Within DFT (r2SCAN), the (210) surface of ZnAs2 (space group P21/c) is found to have a specific surface energy of 0.51 J/m².
Within ensemble Monte Carlo (on r2SCAN's valleys corrected by HSE06), Ag2HgSiS4 (space group I-42m, #121) is found to have an electron drift velocity vd at E = 100 kV/cm of 1.39 10⁷ cm/s.
Mn2GeO4 (space group Fd-3m, #227) was studied in Boltzmann equation in r2SCAN+U (remark: without scattering by spins), where its κL,max/κL,min at 300 K from the r²SCAN+U phonon BTE equals 1.00, its smallest principal value of the lattice thermal conductivity tensor at 300 K from the Boltzmann transport equation with r²SCAN+U equals 11.39 W m⁻¹ K⁻¹ and its average lattice thermal conductivity at 300 K (r2SCAN+U) equals 11.39 W m⁻¹ K⁻¹.
BaIn2Sb4 (space group Pnma) was studied in hybrid DFT (HSE06), where its computed smallest valence-to-conduction band separation at the same k-point equals 0.64 eV and its bandgap calculated with spin–orbit coupling (SOC) equals 0.48 eV. When BaIn2Sb4 (Pnma) is measured, the band gap is 0.1 eV (approximate).
NaPH2 (space group C2/c) was studied in r2SCAN+rVV10, where its shear modulus equals 8 GPa and its E-modulus equals 22 GPa.
Cd3In2S6 (space group Cm) (carriers: holes) was studied in a model fitted to full electron-phonon transport (PBEsol, on bands fitted to HSE06's, with spin-orbit coupling), where its optimised power factor S²σ for hole doping (directional mean, model calibrated on full matrix elements) equals 5.5 μW/(cm K²).
InCrTeO6 (space group P321, #150) was studied in DFT (r2SCAN), where its volume per atom equals 11.4 Å3/atom.
sulvanite-type Cu3VTe4(100) was studied in r2SCAN+rVV10 (remark: may be polar), where its specific surface energy equals 0.66 J/m².